Computed values

Crystal; Symmetry; Theory; mh* (harmonic average over directions) [m_0]
MgHgZn3Te5; R3m; PBEsol+D3; 0.191